| Crystal | System | Theory | Remark | Result |
|---|---|---|---|---|
| the gas-phase ion-pair formation e⁻ + YCl3(SMe2) → YCl2(SMe2)⁺ + Cl⁻ + e⁻ | - | CCSD(T)//ωB97X-D3(BJ) | not checked against measurements | 0 K thermochemical threshold energy 7.65 eV |
| slab of Ge(111) whose top-layer atoms are each capped with one H | etch step (*Ge)SiCl3 + HCl(g) → *GeH + SiCl4(g) (HCl breaking the last Si-Ge back bond), cell area 1.25 nm² | r2SCAN+rVV10 | - | vibrational zero-point correction to ΔE‡ with respect to the pre-reaction adsorption complex -0.04 eV; ZPE correction to E_TS (referenced to the separated reactants) -0.03 eV; ΔZPE for reactant adsorption 0.02 eV; zero-point energy correction to the reaction energy from separated reactants to separated products 0.04 eV |